Calculated properties

Crystal, Symmetry, System, Functional, Remark, Isotropic ²⁹Si hyperfine coupling a [MHz], Axial ²⁹Si hyperfine coupling b (A∥ = a + 2b) [MHz]
zinc-blende SiGe, F-43m, "Ag on Si's site, an ordered alloy, charge -1, spin 1, about C3v symmetry, nucleus: Si with 4 Ge at 2.40 Å, 7.84 Å from the atom with the most spin, mean of 6 alike", DD-PBE0 on HSE06 geometries, the ground state is unsure; the isotropic part lacks core polarization, -5.26, -1.21
diamond cubic Si, Fd-3m, "S on Si's site next to Sb on Si's site, charge 0, spin 1/2, about C3v symmetry, nucleus: Si with 4 Si at 2.36 Å, 4.46 Å from the atom with the most spin, mean of 3 alike", DD-PBE0 on HSE06 geometries, the cell is far too small for this state; the isotropic part lacks core polarization, -14.1, 0.04
zinc-blende carborundum, -, "Co-for-Si substitution (CoSi), 3C polytype, charge -2, spin 3/2, about Td symmetry, nucleus: Si with 4 C at 1.82 to 1.90 Å, 3.07 Å from the atom with the most spin, mean of 12 alike", r2SCAN on HSE06 geometries, the isotropic part lacks core polarization, -1.79, -0.22
hafnon (hafnium(IV) silicate), -, "P–Y complex (PSi–YHf), charge -1, spin 1/2, about C1 symmetry, nucleus: Si with 4 O at 1.62 to 1.63 Å, 5.47 Å from the atom with the most spin", r2SCAN on HSE06 geometries, this charge is never the stable one; the isotropic part lacks core polarization, -2.06, -0.24
α-quartz SiO2, P3221, "Cd on Si's site, charge +2, spin 2, about C2 symmetry, nucleus: Si with 4 O at 1.60 to 1.63 Å, 3.59 Å from the atom with the most spin, mean of 2 alike", hybrid DFT (HSE06), "a lower, rearranged state exists; the ground state is unsure; the isotropic part lacks core polarization", 0.85, -0.12
β-trisilicon tetranitride, P6_3/m, "Se-for-N substitution (SeN), charge -2, spin 1/2, on the N site with 3 Si at a mean 1.74 Å, about C1 symmetry, nucleus: Si with 4 N at 1.70 to 1.75 Å, 5.51 Å from the atom with the most spin", hybrid DFT (HSE06), this charge is never the stable one; the isotropic part lacks core polarization, -15.4, -0.94
w-aluminium nitride, -, "Mg–Si complex (MgAl–SiAl), charge +1, spin 1/2, about C1 symmetry, nucleus: Si with 4 N at 1.74 to 1.79 Å, part of the defect, 3.78 Å from the atom with the most spin", r2SCAN on HSE06 geometries, the isotropic part lacks core polarization, 1.20, -0.20